Calculated properties

When the reaction AsH3(g) + CH3* → AsH2* + CH4(g) (exchange with a surface group; the molecule's H atom bonds to the surface group's C atom, and the rest of the molecule stays on the surface) at a surface In atom on otherwise uncovered (110) surface of InP (a neighbouring P bears H, 1.47 nm² cell) is calculated with transition-state theory on ωB97M-V//r2SCAN+rVV10 (remark: not checked against measurements), the log10 of the number of barrier crossings per second per free site from the gas at 1 Torr, 400 °C is -1.4, the log10 of the number of barrier crossings per second per free site from the gas at 1 Torr, 550 °C is -0.8, the log10 of the number of barrier crossings per second per free site from the gas at 1 Torr, 700 °C is -0.3, the base-10 logarithm of the rate constant (s⁻¹) at 400 °C, with the adsorbed state as the initial state is 3.7, the base-10 logarithm of the rate constant (s⁻¹) at 550 °C, with the adsorbed state as the initial state is 5.1 and the base-10 logarithm of the rate constant (s⁻¹) at 700 °C, with the adsorbed state as the initial state is 6.1.
When the decomposition of adsorbed CH3CH2C to adsorbed CH3CHC and adsorbed H on silicon-terminated HfSi(210) (indexed with b < c < a) is calculated with r2SCAN+rVV10//rev-vdW-DF2 (remark: not checked against measurements), the reaction energy with each species adsorbed separately is 0.18 eV.
We ran rev-vdW-DF2 on the reaction Ir(MeCp)(cod)* → Ir(cyclo[CCH2CH2CHCHCH2CH2CH])(MeCp)* + H* on Ir(111) precovered with 7.4 O per nm² (1.61 nm² cell, cod: 1,5-cyclooctadiene) and found that its C-H separation at the saddle point for the dissociating bond is 1.78 angstrom, its ν‡ (magnitude of the imaginary frequency, fixed slab) is 680 cm^-1, its q_ads(TS), net Bader charge is 0.43 e and its E_ZPE(TS) − E_ZPE(IS) is -0.19 eV.
We ran ωB97M-V//r2SCAN+rVV10 on the etch reaction CuCl(s) + H(Me2amd)(g) → Cu(Me2amd)(g) + HCl(g) (Me2amd = N,N'-dimethylacetamidinate) of CuCl (bulk) (F-43m) (remark: only r2SCAN+rVV10 has a lab check's verdict) and found that its ΔE_rxn per atom removed (overall reaction) is 3.35 eV.